diamond (carbon), point defect Fe_{C} by HSE06 → distance from the Fe atom to its nearest neighbour, C (charge +1) 1.73 Å, displacement of the Fe atom from the lattice site (charge +1) 0.04 Å, distance from the Fe atom to its nearest neighbour, C (charge 0) 1.72 Å, displacement of the Fe atom from the lattice site (charge 0) 0.01 Å, distance from the Fe atom to its nearest neighbour, C (charge -1) 1.74 Å, displacement of the Fe atom from the lattice site (charge -1) 0.10 Å